Relaxed structures from a DFT study of Br on P's site in GaAl3P4 (P-43m)

They can include metastable forms and reference structures, such as a clean host or a free molecule. Learned potentials proposed many of the starting structures, and made any amorphous part.

A periodic cell (Al18BrGa6P23, charge +2), relaxed in r2SCAN with forces of up to 0.14 eV/Å left:
48
Lattice="-5.4726 -5.4726 5.4726 -5.4726 5.4726 5.4726 -5.4726 0 -10.9453" pbc="T T T"
P -6.855 1.352 -6.832
Al -8.028 -2.555 -5.639
Ga -5.444 0.023 -5.461
Al -8.223 2.726 -5.457
Br -9.55 -4.071 -4.083
P -6.813 -1.346 -4.084
P -9.574 1.362 -4.107
Al -2.758 -0.011 -2.761
Al -10.923 2.724 -2.753
Al -8.201 0.025 -2.738
Al -5.459 2.727 -2.723
Al -11.108 -2.555 -2.564
P -4.099 -1.368 -1.373
P -9.544 -1.349 -1.352
P -12.293 1.35 -1.379
P -6.838 1.369 -1.37
P -9.588 4.092 -1.358
P -6.814 -4.076 -1.348
Al -8.202 -2.737 0.023
Ga -10.909 0.024 0.025
Ga -5.478 -0.015 -0.013
Al -8.193 2.723 0.011
P -12.292 -1.38 1.345
P -4.117 1.362 1.348
P -9.575 -4.092 1.368
P -6.838 -1.367 1.369
P -1.398 -1.395 1.392
P -9.555 1.37 1.38
P -6.843 4.106 1.367
Al -5.469 -2.74 2.709
Al -8.197 -0.007 2.742
Al -2.764 0.025 2.713
Al -10.913 2.732 2.732
Al -5.487 2.712 2.706
Al -13.49 -0.163 2.915
P -6.871 -4.081 4.075
P -9.573 -1.366 4.1
P -4.124 -1.355 4.089
P -6.84 1.371 4.104
P -4.081 4.077 4.071
Ga -5.712 5.237 5.232
Al -8.239 -2.739 5.475
Ga -10.934 -0.019 5.482
Ga -5.473 0.025 5.469
Al -8.233 2.715 5.456
P -6.857 -1.352 6.819
P -9.585 1.366 6.835
Al -8.225 0.025 8.188

A periodic cell (Al18BrGa6P23), relaxed in r2SCAN with forces of up to 0.12 eV/Å left:
48
Lattice="-5.4726 -5.4726 5.4726 -5.4726 5.4726 5.4726 -5.4726 0 -10.9453" pbc="T T T"
P -6.856 -1.388 -9.477
P -6.844 1.349 -6.816
Al -8.034 -2.567 -5.629
Ga -5.424 0.036 -5.457
Al -8.206 2.742 -5.461
Br -9.533 -4.052 -4.061
P -6.806 -1.339 -4.085
P -9.572 1.364 -4.105
Al -8.199 0.035 -2.739
Al -2.691 -0.004 -2.699
Al -10.926 2.739 -2.737
Al -11.105 -2.562 -2.564
P -6.824 -4.066 -1.352
P -14.959 -1.385 -1.378
P -4.108 -1.349 -1.361
P -12.282 1.348 -1.368
P -6.832 1.381 -1.373
P -9.565 4.103 -1.355
P -9.546 -1.339 -1.346
Al -8.204 -2.731 0.031
Ga -10.911 0.033 0.04
Ga -5.468 0.004 -0.005
Al -8.175 2.739 0.012
P -9.555 -4.097 1.386
P -12.288 -1.366 1.367
P -6.827 -1.357 1.361
P -9.541 1.383 1.393
P -4.126 1.38 1.369
P -6.825 4.121 1.356
Al -10.92 -2.737 2.749
Al -5.468 -2.733 2.715
Al -2.749 0.014 2.715
Al -10.91 2.747 2.746
Al -8.175 -0.018 2.763
Al -5.478 2.771 2.773
Al -13.538 -0.097 2.869
P -6.856 -4.015 4.085
P -9.578 -1.356 4.113
P -4.106 -1.356 4.085
P -6.821 1.345 4.123
Ga -6.19 4.747 4.763
Al -8.227 -2.732 5.475
Ga -10.931 -0.002 5.484
Ga -5.47 -0.019 5.468
Al -8.169 2.774 5.465
P -6.858 -1.348 6.836
P -9.568 1.38 6.822
Al -8.227 0.013 8.204

A periodic cell (Al18BrGa6P23, charge +1, atomic moments summing to 0.2 μB), relaxed in r2SCAN with forces of up to 0.13 eV/Å left:
48
Lattice="-5.4726 -5.4726 5.4726 -5.4726 5.4726 5.4726 -5.4726 0 -10.9453" pbc="T T T"
P -6.858 1.348 -6.829
Al -8.008 -2.532 -5.658
Ga -5.443 0.023 -5.463
Al -8.215 2.733 -5.46
Br -9.543 -4.064 -4.07
P -6.808 -1.338 -4.083
P -9.578 1.36 -4.109
Al -2.756 0.001 -2.759
Al -8.203 0.027 -2.741
Al -10.929 2.733 -2.746
Al -5.461 2.734 -2.724
Al -11.131 -2.529 -2.542
P -6.822 -4.077 -1.353
P -4.099 -1.359 -1.369
P -12.29 1.346 -1.383
P -6.842 1.379 -1.37
P -9.584 4.1 -1.363
P -9.546 -1.338 -1.349
Al -8.199 -2.729 0.019
Ga -10.916 0.021 0.027
Ga -5.476 0.001 -0.013
Al -8.193 2.735 0.009
P -4.112 1.364 1.35
P -9.573 -4.079 1.363
P -12.297 -1.374 1.353
P -6.837 -1.356 1.369
P -1.407 -1.404 1.404
P -9.559 1.384 1.381
P -6.84 4.115 1.369
Al -5.476 -2.738 2.712
Al -8.196 0.007 2.743
Al -2.76 0.01 2.722
Al -10.916 2.738 2.739
Al -5.486 2.72 2.712
Al -13.527 -0.128 2.879
P -6.873 -4.08 4.074
P -9.572 -1.357 4.098
P -4.128 -1.357 4.086
P -6.838 1.375 4.108
P -4.073 4.068 4.069
Ga -5.785 5.146 5.162
Al -8.237 -2.737 5.468
Ga -10.936 -0.008 5.48
Ga -5.478 0.007 5.466
Al -8.231 2.722 5.461
P -6.864 -1.352 6.817
P -9.587 1.366 6.841
Al -8.221 0.01 8.195

A periodic cell (Al36BrGa12P47, charge +2), relaxed in r2SCAN:
96
Lattice="5.4726 10.9453 5.4726 5.4726 5.4726 -10.9453 -5.4726 10.9453 -5.4726" pbc="T T T"
P 1.344 15.044 -12.296
Al 2.746 13.675 -10.927
Ga 0.004 16.433 -10.903
Al 2.732 19.153 -10.906
P 4.093 9.6 -9.602
P 1.365 12.313 -9.583
P -1.371 15.049 -9.574
P 4.107 15.053 -9.576
P 1.372 17.789 -9.554
P 4.106 20.527 -9.573
Al -0.008 8.218 -8.205
Al 2.723 10.963 -8.199
Al 0.018 13.694 -8.222
Al 5.468 13.685 -8.201
Al 2.745 16.414 -8.199
Al 5.467 19.155 -8.205
Al 2.737 21.885 -8.203
Al 5.483 24.597 -8.214
Al 5.308 8.397 -8.027
P -1.357 12.298 -6.858
P 4.089 6.826 -6.829
P 1.37 9.578 -6.844
P 6.867 9.607 -6.812
P 4.1 12.318 -6.843
P 1.369 15.05 -6.843
P 6.839 15.057 -6.843
P 4.103 17.791 -6.844
P 1.369 20.525 -6.839
P 6.837 20.526 -6.842
P 4.099 23.269 -6.846
Al -2.554 13.87 -5.639
Al 2.74 2.745 -5.48
Al 2.724 8.222 -5.455
Ga 0.039 10.961 -5.467
Al 2.745 13.692 -5.474
Al 8.173 13.658 -5.483
Ga 0.028 16.444 -5.487
Ga 5.462 16.418 -5.475
Al 2.74 19.16 -5.48
Al 8.171 19.157 -5.46
Ga 5.464 21.892 -5.477
Ga 5.457 10.972 -5.444
P 1.363 6.84 -4.109
P -1.351 9.571 -4.128
P 4.104 9.576 -4.103
Br -4.073 12.339 -4.074
P 1.391 12.317 -4.102
P 6.84 12.316 -4.085
P 9.546 15.027 -4.081
P -1.339 15.079 -4.078
P 4.106 15.052 -4.105
P 1.389 17.789 -4.105
P 6.825 17.794 -4.104
P 4.103 20.524 -4.105
Al 2.748 5.49 -2.751
Al -0.009 19.131 -2.772
Al 2.73 21.904 -2.776
Al 0.02 8.202 -2.727
Al 5.472 8.219 -2.728
Al 2.747 10.941 -2.729
Al 0.04 13.681 -2.74
Al 5.465 13.688 -2.733
Al 2.744 16.413 -2.736
Al 8.17 16.432 -2.741
Al -2.548 10.779 -2.547
P 1.344 4.127 -1.381
P 4.105 6.844 -1.374
P -1.377 6.851 -1.378
P 1.372 9.581 -1.366
P 4.101 12.319 -1.371
P 1.373 15.055 -1.367
P 6.841 15.051 -1.371
P -1.367 17.798 -1.367
P 4.1 17.796 -1.372
P 1.393 20.5 -1.399
P -1.344 12.35 -1.345
Ga 0.008 5.52 0.007
Al 2.746 8.213 -0.007
Ga 0.023 10.937 0.021
Ga 5.469 10.945 -0.012
Al 2.741 13.683 -0.005
Ga -0.005 16.41 -0.005
Ga 5.469 16.418 -0.008
Al 2.731 19.124 0.012
P 1.375 6.863 1.373
P 4.104 9.583 1.365
P 1.368 12.331 1.367
P 6.84 12.321 1.351
P 4.104 15.054 1.365
P 1.368 17.774 1.369
Al 2.735 5.505 2.734
Al 2.707 10.935 2.706
Al 5.485 13.684 2.698
Al 2.737 16.407 2.738
P 4.069 12.354 4.069
Ga 5.209 10.697 5.209

A periodic cell (Al36BrGa12P47), relaxed in r2SCAN:
96
Lattice="5.4726 10.9453 5.4726 5.4726 5.4726 -10.9453 -5.4726 10.9453 -5.4726" pbc="T T T"
P 1.356 15.041 -12.31
Al 2.745 13.675 -10.934
Ga 0.003 16.423 -10.929
Al 2.74 19.156 -10.909
P 4.09 9.589 -9.595
P 1.365 12.305 -9.589
P -1.369 15.046 -9.584
P 4.107 15.047 -9.576
P 1.369 17.784 -9.565
P 4.107 20.523 -9.562
Al 2.725 10.953 -8.199
Al 0.016 13.687 -8.223
Al 5.474 13.693 -8.188
Al 2.747 16.414 -8.203
Al 5.479 19.138 -8.212
Al 2.726 21.891 -8.214
Al 5.454 24.608 -8.216
Al 5.329 8.369 -8.048
P -1.361 12.303 -6.863
P 4.083 6.83 -6.834
P 1.361 9.572 -6.844
P 6.864 9.596 -6.816
P 4.1 12.311 -6.842
P 1.373 15.044 -6.849
P 6.816 15.062 -6.826
P 4.099 17.791 -6.845
P 1.375 20.522 -6.843
P 6.836 20.522 -6.845
P 4.099 23.251 -6.844
Al -2.577 13.84 -5.616
Al 2.723 8.215 -5.457
Ga 0.017 10.95 -5.47
Al 2.746 13.687 -5.472
Al 8.236 13.711 -5.487
Ga 0.029 16.435 -5.483
Ga 5.456 16.415 -5.473
Al 2.732 19.148 -5.473
Al 8.192 19.143 -5.488
Ga 5.459 21.875 -5.492
Ga 5.464 10.961 -5.443
P 1.358 6.833 -4.108
P -1.364 9.567 -4.118
P 4.097 9.572 -4.099
Br -4.08 12.337 -4.081
P 1.381 12.312 -4.104
P 6.842 12.319 -4.113
P 4.101 15.048 -4.099
P -1.342 15.068 -4.083
P 1.361 17.791 -4.104
P 6.835 17.791 -4.098
P 4.108 20.521 -4.119
P 9.545 15.03 -4.022
Al 2.737 21.872 -2.764
Al 2.746 5.479 -2.747
Al 0.012 8.202 -2.728
Al 5.475 8.216 -2.727
Al 2.741 10.941 -2.725
Al 0.038 13.684 -2.733
Al 5.473 13.675 -2.742
Al 2.732 16.419 -2.747
Al 8.182 16.399 -2.735
Al -0.013 19.182 -2.709
Al 5.454 19.152 -2.738
Al -2.597 10.826 -2.599
P 1.349 4.116 -1.382
P -1.375 6.843 -1.376
P 4.104 6.839 -1.375
P 1.369 9.573 -1.364
P -1.351 12.341 -1.351
P 4.101 12.319 -1.376
P 6.826 15.049 -1.365
P 1.386 15.051 -1.365
P -1.36 17.768 -1.36
P 4.102 17.779 -1.373
P 1.451 20.504 -1.401
Ga 0.009 5.504 0.009
Al 2.759 8.22 0.002
Ga 0.023 10.944 0.023
Ga 5.47 10.943 -0.018
Al 2.735 13.665 0.007
Al 8.208 13.68 -0.019
Ga -0.004 16.4 -0.004
Ga 5.454 16.402 -0.013
Al 2.728 19.135 -0.018
P 4.121 9.588 1.344
P 1.378 6.857 1.377
P 1.379 12.297 1.378
P 6.848 12.318 1.361
P 4.101 15.049 1.363
P 1.369 17.782 1.369
Al 2.748 5.494 2.746
Al 5.458 13.669 2.719
Al 2.733 16.4 2.734
Al 2.772 10.922 2.772
P 4.089 12.386 4.088
Ga 4.749 10.203 4.749

A periodic cell (Al36BrGa12P47, charge +1, atomic moments summing to 0.3 μB), relaxed in r2SCAN:
96
Lattice="5.4726 10.9453 5.4726 5.4726 5.4726 -10.9453 -5.4726 10.9453 -5.4726" pbc="T T T"
P 1.355 15.042 -12.304
P 4.128 17.814 -12.288
Ga 5.482 10.978 -10.934
Al 2.745 13.672 -10.929
Ga 0.006 16.426 -10.919
Ga 5.494 16.41 -10.922
Al 2.737 19.155 -10.908
P 4.093 9.591 -9.593
P 1.363 12.309 -9.582
P -1.371 15.047 -9.581
P 4.104 15.049 -9.573
P 1.369 17.787 -9.559
P 4.107 20.527 -9.565
Al 2.725 10.957 -8.199
Al 8.215 10.971 -8.2
Al 0.013 13.688 -8.219
Al 5.476 13.693 -8.193
Al 2.744 16.415 -8.199
Al 5.474 19.148 -8.207
Al 2.73 21.889 -8.207
Al 5.477 24.599 -8.21
Al 5.34 8.372 -8.05
P -1.36 12.303 -6.851
P 4.093 6.831 -6.832
P 1.364 9.574 -6.843
P 6.864 9.603 -6.808
P 4.102 12.315 -6.843
P 1.372 15.043 -6.843
P 6.839 15.058 -6.83
P 4.102 17.791 -6.843
P 1.372 20.524 -6.838
P 6.839 20.523 -6.841
P 4.1 23.26 -6.843
Al -2.578 13.845 -5.605
Al 2.723 8.215 -5.458
Ga 0.024 10.952 -5.465
Al 2.747 13.687 -5.47
Al 8.2 13.675 -5.471
Ga 0.027 16.437 -5.486
Ga 5.462 16.417 -5.474
Al 2.738 19.154 -5.476
Al 8.183 19.151 -5.467
Ga 5.465 21.884 -5.483
Ga 5.456 10.963 -5.442
P 1.363 6.833 -4.108
P -1.36 9.569 -4.117
P 4.1 9.569 -4.1
Br -4.078 12.35 -4.077
P 1.383 12.315 -4.101
P 6.834 12.313 -4.094
P -1.338 15.077 -4.08
P 4.105 15.051 -4.101
P 1.377 17.786 -4.111
P 6.829 17.791 -4.098
P 4.105 20.526 -4.111
P 9.535 15.014 -4.041
Al 2.738 21.895 -2.765
Al 2.746 5.483 -2.745
Al 0.015 8.198 -2.728
Al 5.473 8.215 -2.723
Al 2.744 10.942 -2.728
Al 0.034 13.682 -2.734
Al 5.468 13.682 -2.735
Al 2.736 16.416 -2.742
Al 8.18 16.423 -2.733
Al 0 19.149 -2.745
Al 5.458 19.158 -2.735
Al -2.576 10.812 -2.575
P 1.351 4.118 -1.377
P -1.372 6.843 -1.372
P 4.1 6.844 -1.368
P 1.37 9.577 -1.368
P 4.102 12.318 -1.37
P 1.379 15.053 -1.365
P 6.834 15.053 -1.368
P -1.361 17.79 -1.361
P 4.101 17.786 -1.373
P 1.432 20.487 -1.41
Al 2.749 8.222 0.004
Ga 5.471 10.946 -0.01
Al 2.738 13.675 0.001
Al 8.21 13.686 -0.015
Ga -0.002 16.407 -0.001
Ga 5.462 16.411 -0.008
Al 2.734 19.126 0.004
P 1.376 6.859 1.377
P 4.116 9.587 1.365
P 1.37 12.316 1.37
P 6.848 12.32 1.357
P 4.104 15.049 1.367
P 1.373 17.775 1.374
Al 2.733 10.938 2.734
Al 5.479 13.679 2.711
Al 2.74 16.402 2.74
P 4.069 12.373 4.068
Ga 4.938 10.402 4.939

A periodic cell (Al18BrGa6P23, charge +2), relaxed in HSE06:
48
Lattice="-5.4726 -5.4726 5.4726 -5.4726 5.4726 5.4726 -5.4726 0 -10.9453" pbc="T T T"
P -6.855 1.352 -6.832
Al -8.028 -2.555 -5.639
Ga -5.444 0.023 -5.461
Al -8.223 2.726 -5.457
Br -9.55 -4.071 -4.083
P -6.813 -1.346 -4.084
P -9.574 1.362 -4.107
Al -2.758 -0.011 -2.761
Al -10.923 2.724 -2.753
Al -8.201 0.025 -2.738
Al -5.459 2.727 -2.723
Al -11.108 -2.555 -2.564
P -4.099 -1.368 -1.373
P -9.544 -1.349 -1.352
P -12.293 1.35 -1.379
P -6.838 1.369 -1.37
P -9.588 4.092 -1.358
P -6.814 -4.076 -1.348
Al -8.202 -2.737 0.023
Ga -10.909 0.024 0.025
Ga -5.478 -0.015 -0.013
Al -8.193 2.723 0.011
P -12.292 -1.38 1.345
P -4.117 1.362 1.348
P -9.575 -4.092 1.368
P -6.838 -1.367 1.369
P -1.398 -1.395 1.392
P -9.555 1.37 1.38
P -6.843 4.106 1.367
Al -5.469 -2.74 2.709
Al -8.197 -0.007 2.742
Al -2.764 0.025 2.713
Al -10.913 2.732 2.732
Al -5.487 2.712 2.706
Al -13.49 -0.163 2.915
P -6.871 -4.081 4.075
P -9.573 -1.366 4.1
P -4.124 -1.355 4.089
P -6.84 1.371 4.104
P -4.081 4.077 4.071
Ga -5.712 5.237 5.232
Al -8.239 -2.739 5.475
Ga -10.934 -0.019 5.482
Ga -5.473 0.025 5.469
Al -8.233 2.715 5.456
P -6.857 -1.352 6.819
P -9.585 1.366 6.835
Al -8.225 0.025 8.188

A periodic cell (Al18BrGa6P23, charge +1, net moment 1 μB), relaxed in HSE06:
48
Lattice="-5.4726 -5.4726 5.4726 -5.4726 5.4726 5.4726 -5.4726 0 -10.9453" pbc="T T T"
P -9.538 4.065 -6.877
P -6.859 1.345 -6.834
Al -8.005 -2.524 -5.655
Ga -5.447 0.024 -5.46
Al -8.208 2.732 -5.459
Br -9.543 -4.051 -4.077
P -6.805 -1.336 -4.069
P -9.579 1.367 -4.111
P -12.353 4.061 -4.062
Al -2.748 0.003 -2.754
Al -8.209 0.033 -2.742
Al -10.928 2.729 -2.738
Al -11.125 -2.529 -2.54
P -6.821 -4.077 -1.353
P -4.1 -1.355 -1.373
P -12.302 1.345 -1.384
P -6.841 1.377 -1.374
P -9.585 4.102 -1.36
P -9.537 -1.34 -1.343
Al -8.199 -2.737 0.026
Ga -10.916 0.024 0.022
Ga -5.475 0.005 -0.013
Al -8.195 2.73 0.006
P -9.574 -4.084 1.371
P -12.298 -1.366 1.352
P -6.839 -1.353 1.366
P -9.555 1.378 1.381
P -4.116 1.364 1.361
P -6.845 4.115 1.363
Al -10.938 -2.737 2.746
Al -5.479 -2.739 2.702
Al -8.195 0.006 2.747
Al -2.764 0.002 2.725
Al -10.91 2.732 2.739
Al -5.488 2.728 2.712
Al -13.537 -0.118 2.875
P -6.869 -4.072 4.078
P -9.576 -1.357 4.097
P -4.137 -1.365 4.085
P -6.836 1.378 4.104
Ga -5.794 5.132 5.155
Al -8.246 -2.74 5.469
Ga -10.931 -0.003 5.485
Ga -5.479 0.01 5.465
Al -8.228 2.727 5.455
P -6.86 -1.365 6.808
P -9.576 1.37 6.84
Al -8.216 0.001 8.187

A periodic cell (Al18BrGa6P23), relaxed in HSE06:
48
Lattice="-5.4726 -5.4726 5.4726 -5.4726 5.4726 5.4726 -5.4726 0 -10.9453" pbc="T T T"
P -6.855 -1.384 -9.467
P -6.846 1.343 -6.829
Al -8.033 -2.567 -5.622
Ga -5.425 0.042 -5.459
Al -8.199 2.735 -5.461
Br -9.552 -4.054 -4.079
P -6.803 -1.333 -4.081
P -9.577 1.367 -4.112
Al -8.201 0.043 -2.744
Al -2.679 0.001 -2.687
Al -10.932 2.732 -2.736
Al -11.094 -2.561 -2.557
P -14.944 -1.382 -1.374
P -4.096 -1.358 -1.366
P -12.293 1.341 -1.37
P -6.84 1.383 -1.371
P -9.572 4.106 -1.364
P -6.814 -4.067 -1.348
P -9.536 -1.33 -1.338
Al -8.202 -2.738 0.034
Ga -10.912 0.038 0.044
Ga -5.461 0.003 -0.017
Al -8.184 2.743 0.011
P -6.828 -1.35 1.349
P -9.552 -4.102 1.39
P -12.292 -1.363 1.369
P -9.533 1.376 1.4
P -4.128 1.376 1.367
P -6.834 4.113 1.366
Al -10.924 -2.743 2.747
Al -5.475 -2.732 2.705
Al -2.766 0.008 2.718
Al -10.906 2.746 2.744
Al -8.171 -0.026 2.769
Al -5.468 2.781 2.776
Al -13.543 -0.084 2.867
P -6.845 -4.006 4.098
P -9.592 -1.353 4.11
P -4.118 -1.369 4.092
P -6.82 1.358 4.113
Ga -6.178 4.75 4.771
Al -8.24 -2.732 5.47
Ga -10.933 -0.004 5.499
Ga -5.478 -0.014 5.463
Al -8.159 2.778 5.468
P -6.85 -1.366 6.827
P -9.564 1.382 6.825
Al -8.222 0.005 8.188

A periodic cell (Al18BrGa6P23, charge +1, net moment 1 μB), relaxed in HSE06 with forces of up to 0.10 eV/Å left:
48
Lattice="-5.4726 -5.4726 5.4726 -5.4726 5.4726 5.4726 -5.4726 0 -10.9453" pbc="T T T"
P -6.875 -1.408 -9.518
P -6.853 1.348 -6.828
Al -8.017 -2.547 -5.638
Ga -5.442 0.027 -5.458
Al -8.207 2.73 -5.45
Br -9.531 -4.052 -4.062
P -6.805 -1.339 -4.075
P -9.573 1.356 -4.108
Al -2.745 0.003 -2.752
Al -8.198 0.032 -2.736
Al -10.916 2.728 -2.739
Al -11.111 -2.543 -2.552
P -6.818 -4.071 -1.35
P -14.992 -1.408 -1.404
P -4.092 -1.356 -1.365
P -12.289 1.347 -1.379
P -6.835 1.382 -1.369
P -9.579 4.105 -1.358
P -9.541 -1.338 -1.346
Al -8.198 -2.73 0.025
Ga -10.91 0.029 0.03
Ga -5.473 0 -0.012
Al -8.187 2.736 0.012
P -9.57 -4.082 1.37
P -12.293 -1.364 1.355
P -6.832 -1.356 1.37
P -9.548 1.384 1.386
P -4.116 1.365 1.357
P -6.833 4.116 1.369
Al -10.932 -2.735 2.748
Al -5.467 -2.735 2.705
Al -8.189 0.001 2.749
Al -2.76 0.012 2.725
Al -10.907 2.739 2.742
Al -5.478 2.73 2.723
Al -13.531 -0.113 2.878
P -6.875 -4.059 4.066
P -9.571 -1.358 4.102
P -4.123 -1.362 4.089
P -6.832 1.373 4.108
Ga -5.867 5.068 5.077
Al -8.239 -2.737 5.473
Ga -10.931 -0.005 5.482
Ga -5.476 0.006 5.464
Al -8.214 2.731 5.464
P -6.856 -1.36 6.816
P -9.576 1.368 6.835
Al -8.212 0.011 8.19

A periodic cell (Al18BrGa6P23, charge +2), relaxed in DD-RSH-CAM:
48
Lattice="-5.4726 -5.4726 5.4726 -5.4726 5.4726 5.4726 -5.4726 0 -10.9453" pbc="T T T"
P -6.874 -1.396 -9.54
P -6.857 1.346 -6.834
Al -8.032 -2.563 -5.635
Al -8.22 2.72 -5.453
Ga -5.446 0.025 -5.447
Br -9.553 -4.07 -4.085
P -6.819 -1.357 -4.073
P -9.569 1.359 -4.102
Al -2.75 -0.009 -2.755
Al -10.921 2.72 -2.754
Al -8.197 0.026 -2.735
Al -5.463 2.729 -2.726
Al -11.106 -2.563 -2.568
P -6.82 -4.072 -1.355
P -15.009 -1.396 -1.402
P -9.538 -1.357 -1.358
P -4.095 -1.369 -1.374
P -12.297 1.347 -1.385
P -6.841 1.379 -1.373
P -9.597 4.093 -1.359
Al -8.2 -2.737 0.026
Ga -10.905 0.024 0.023
Ga -5.483 -0.012 -0.016
Al -8.195 2.73 0.007
P -12.295 -1.38 1.343
P -9.565 -4.088 1.38
P -6.841 -1.368 1.374
P -9.548 1.375 1.381
P -4.124 1.366 1.356
P -6.845 4.105 1.368
Al -5.466 -2.74 2.703
Al -8.199 -0.007 2.742
Al -2.771 0.026 2.715
Al -10.907 2.73 2.735
Al -5.487 2.72 2.712
Al -13.503 -0.158 2.907
P -6.87 -4.065 4.076
P -9.57 -1.372 4.094
P -4.126 -1.362 4.088
P -6.844 1.375 4.095
Ga -5.717 5.231 5.226
Al -8.247 -2.742 5.479
Ga -10.932 -0.017 5.477
Ga -5.475 0.028 5.466
Al -8.225 2.719 5.455
P -6.856 -1.361 6.815
P -9.578 1.373 6.83
Al -8.221 0.024 8.178

A periodic cell (Al18BrGa6P23), relaxed in DD-RSH-CAM:
48
Lattice="-5.4726 -5.4726 5.4726 -5.4726 5.4726 5.4726 -5.4726 0 -10.9453" pbc="T T T"
P -6.854 -1.383 -9.461
P -6.85 1.345 -6.832
Al -8.038 -2.572 -5.619
Ga -5.427 0.042 -5.459
Al -8.198 2.734 -5.458
Br -9.563 -4.065 -4.089
P -6.808 -1.339 -4.078
P -9.576 1.368 -4.111
Al -8.201 0.043 -2.744
Al -2.679 0.007 -2.687
Al -10.929 2.73 -2.736
Al -11.091 -2.565 -2.562
P -6.818 -4.066 -1.352
P -14.937 -1.381 -1.373
P -4.087 -1.361 -1.37
P -12.295 1.344 -1.373
P -6.841 1.385 -1.373
P -9.569 4.104 -1.367
P -9.533 -1.334 -1.344
Al -8.203 -2.739 0.033
Ga -10.911 0.038 0.041
Ga -5.459 0 -0.019
Al -8.184 2.743 0.011
P -9.552 -4.099 1.392
P -12.295 -1.364 1.371
P -6.831 -1.354 1.352
P -9.529 1.378 1.403
P -4.127 1.377 1.368
P -6.838 4.109 1.373
Al -10.926 -2.742 2.746
Al -5.473 -2.731 2.704
Al -2.767 0.009 2.718
Al -10.906 2.746 2.744
Al -8.17 -0.025 2.77
Al -5.462 2.782 2.776
Al -13.549 -0.08 2.86
P -6.843 -4.001 4.099
P -9.59 -1.356 4.107
P -4.116 -1.372 4.089
P -6.823 1.366 4.11
Ga -6.167 4.761 4.782
Al -8.241 -2.731 5.472
Ga -10.936 -0.005 5.5
Ga -5.48 -0.015 5.461
Al -8.159 2.779 5.474
P -6.853 -1.368 6.829
P -9.563 1.383 6.826
Al -8.221 0.007 8.187

A periodic cell (Al18BrGa6P23, charge +1, net moment 1 μB), relaxed in DD-RSH-CAM:
48
Lattice="-5.4726 -5.4726 5.4726 -5.4726 5.4726 5.4726 -5.4726 0 -10.9453" pbc="T T T"
P -9.534 4.062 -6.88
P -6.858 1.348 -6.832
Al -8.012 -2.536 -5.649
Ga -5.444 0.025 -5.456
Al -8.209 2.731 -5.459
Br -9.542 -4.05 -4.077
P -6.812 -1.342 -4.07
P -9.572 1.367 -4.104
P -12.351 4.062 -4.06
Al -8.203 0.032 -2.737
Al -2.744 0.004 -2.749
Al -10.925 2.731 -2.739
Al -11.118 -2.538 -2.55
P -6.825 -4.071 -1.36
P -4.092 -1.362 -1.374
P -9.536 -1.345 -1.351
P -12.295 1.346 -1.386
P -6.841 1.383 -1.373
P -9.58 4.096 -1.36
Al -8.198 -2.734 0.025
Ga -10.913 0.024 0.024
Ga -5.469 0.003 -0.012
Al -8.19 2.733 0.01
P -9.57 -4.077 1.374
P -12.296 -1.378 1.352
P -6.834 -1.36 1.37
P -9.548 1.381 1.386
P -4.105 1.367 1.356
P -6.843 4.113 1.374
Al -5.47 -2.737 2.711
Al -8.187 0.003 2.747
Al -2.757 0.007 2.722
Al -10.909 2.734 2.737
Al -5.482 2.726 2.713
Al -10.931 -2.736 2.752
Al -13.524 -0.134 2.88
P -6.863 -4.074 4.078
P -9.565 -1.359 4.098
P -4.124 -1.359 4.082
P -6.837 1.384 4.104
Ga -5.779 5.137 5.165
Al -8.233 -2.738 5.47
Ga -10.933 -0.006 5.483
Ga -5.477 0.01 5.465
Al -8.224 2.728 5.461
P -6.863 -1.357 6.817
P -9.579 1.369 6.843
Al -8.218 0.006 8.191
